formula & symmetry & functional & result \\
\hline
Cs₂YNpSe₄ & P2/m & r²SCAN+rVV10 & formation enthalpy -1.9 eV/atom \\
Ba₆P₂I₃Br & C2/m & r²SCAN+rVV10 & modulus of rigidity (G) 15.8 GPa; Young's modulus 40.5 GPa; ν 0.28; mass density 4.79 g/cm^3; bulk modulus (K) 30.5 GPa; universal elastic anisotropy (AU) 2.5 \\
Ta₃Nb₂W₃ & Immm & r2SCAN & 5d-projected electron count per Ta site in the occupied bands 4.0; normalized first moment of the occupied Ta 5d projected density of states about EF -1.99 eV; 4d-projected electron count per Nb site in the occupied bands 4.3; normalized first moment of the occupied Nb 4d projected density of states about EF -1.92 eV; 5d-projected electron count per W site in the occupied bands 4.9; normalized first moment of the occupied W 5d projected density of states about EF -2.09 eV \\
Ag₂CoV₂Te₆ & C2/m & r²SCAN+rVV10 & DOS(EF) (with SOC) 0.33 per eV per atom \\
LaYFe₂Si₂ & P4mm & r2SCAN & modulus of rigidity (G) 38.4 GPa; Young's modulus 98.0 GPa; ν 0.28; mass density 5.60 g/cm^3; bulk modulus (K) 72.2 GPa; universal elastic anisotropy (AU) 1.2 \\
YIrBi & F4̄3m & r²SCAN+rVV10 & 4d-projected electron count per Y site in the occupied bands 2.0; normalized first moment of the occupied Y 4d projected density of states about EF -2.24 eV; 5d-projected electron count per Ir site in the occupied bands 8.2; normalized first moment of the occupied Ir 5d projected density of states about EF -2.06 eV; 6s-projected electron count per Bi site in the occupied bands 1.6; normalized first moment of the occupied Bi 6s projected density of states about EF -11.18 eV \\
Y₄RuAg & F4̄3m & r2SCAN & bulk modulus 60 GPa \\
BaAg₂AlF₈ & P1̄ & r2SCAN & Al–F nearest-neighbor distance 1.80 Å; Ag–F nearest-neighbor distance 2.14 Å; Ba–F nearest-neighbor distance 2.71 Å \\
Tl₃Bi₂CrS₆ & C2/m & r²SCAN+rVV10 & Cr spin moment magnitude (with SOC) 2.77 μB \\
Bi₂MnS₄ & C2/m & r2SCAN & K/μ 2.45; longitudinal speed of sound 2.96 km s⁻¹; shear wave velocity 1.52 km s⁻¹; Debye-averaged speed of sound 1.70 km s⁻¹; ΘD 176 K; minimum lattice thermal conductivity 0.40 W/(m K) \\
Y₃RhPt₂In₂Ge & Amm2 & r2SCAN & unscreened plasma energy of the conduction electrons 3.61 eV; minimum Drude plasma frequency over polarization directions 2.72 eV; ħω of the lowest plasmon 13.82 eV; opaque-surface solar absorptance α_sol 48 %; fraction of daylight transmitted by a 10-nm-thick film 26 %; width of the hyperbolic frequency range 0.00 eV \\
PdGeSbO₆ & C2/c & r2SCAN & magnetic moment 0.1 μB per atom \\
VIr₄Ga₃ & I4/mmm & r2SCAN & modulus of rigidity (G) 91.9 GPa; Young's modulus 246 GPa; ν 0.34; mass density 15.4 g/cm^3; bulk modulus (K) 253 GPa; universal elastic anisotropy (AU) 0.59 \\
Ba₄Ta₃VO₁₂ & Im3̄m & r2SCAN & bandwidth of spin-wave excitations 151 meV \\
LaYRuCu & F4̄3m & r2SCAN & wavelength of the reflectance dip 430 nm; reflectivity at the dip 42 % \\
La₄SnP₂ & Cmcm & r²SCAN+rVV10 & 5d-projected electron count per La site in the occupied bands 2.0; 4f-projected electron count per La site in the occupied bands 0.1; normalized first moment of the occupied La 4f projected density of states about EF -1.82 eV; 5s-projected electron count per Sn site in the occupied bands 1.4; normalized first moment of the occupied Sn 5s projected density of states about EF -6.76 eV; 5p-projected electron count per Sn site in the occupied bands 3.1 \\